Calculated properties

NbW₂Ge₂Si₄ [Fmm2] / PBEsol+DMFT / largest persistent d-electron local moment in the paramagnet: 0.061 μB / largest instantaneous d-electron local moment: 1.700 μB / quasiparticle mass enhancement factor m*/m_b: 1.030
Cr₄IrRhSi₂ [P4̄m2] / PBEsol+DMFT / largest persistent d-electron local moment in the paramagnet: 1.410 μB / largest instantaneous d-electron local moment: 2.340 μB / quasiparticle mass enhancement factor m*/m_b: 2.247
FeRhNi₄ [Amm2] / PBEsol+DMFT / largest persistent d-electron local moment in the paramagnet: 2.621 μB / largest instantaneous d-electron local moment: 2.831 μB
Co₃Al₄ [I4/mmm] / PBEsol+DMFT / largest persistent d-electron local moment in the paramagnet: 0.518 μB / largest instantaneous d-electron local moment: 1.417 μB / quasiparticle mass enhancement factor m*/m_b: 1.997
Pt₃Pd₂In [Fddd], under 7.5 GPa / PBEsol+DMFT / largest persistent d-electron local moment in the paramagnet: 0.028 μB / largest instantaneous d-electron local moment: 0.706 μB / quasiparticle mass enhancement factor m*/m_b: 1.015
BaRhCoSn₂ [P4/nmm] / PBEsol+DMFT / largest persistent d-electron local moment in the paramagnet: 0.456 μB / largest instantaneous d-electron local moment: 1.448 μB / quasiparticle mass enhancement factor m*/m_b: 1.410
β-MoGe2 [I4/mmm], +0.8% uniaxial strain along [110] / PBEsol+DMFT / largest persistent d-electron local moment in the paramagnet: 0.000 μB / largest instantaneous d-electron local moment: 1.714 μB / quasiparticle mass enhancement factor m*/m_b: 1.071
NbCo₄Al₅ [P4/mmm] / PBEsol+DMFT / largest persistent d-electron local moment in the paramagnet: 0.200 μB / largest instantaneous d-electron local moment: 1.715 μB / quasiparticle mass enhancement factor m*/m_b: 1.361
NbPtSe₃Te [Cm] / PBEsol+DMFT / largest persistent d-electron local moment in the paramagnet: 0.132 μB / largest instantaneous d-electron local moment: 1.714 μB / quasiparticle mass enhancement factor m*/m_b: 1.051
TiSi [P2₁3] / PBEsol+DMFT / largest persistent d-electron local moment in the paramagnet: 0.173 μB / largest instantaneous d-electron local moment: 1.640 μB / quasiparticle mass enhancement factor m*/m_b: 1.156
NiSiP₂ [Ima2] / PBEsol+DMFT / largest persistent d-electron local moment in the paramagnet: 0.116 μB / largest instantaneous d-electron local moment: 1.032 μB / quasiparticle mass enhancement factor m*/m_b: 1.215
WMo2Co [R-3m] / PBEsol+DMFT / largest persistent d-electron local moment in the paramagnet: 0.590 μB / largest instantaneous d-electron local moment: 1.769 μB / quasiparticle mass enhancement factor m*/m_b: 1.507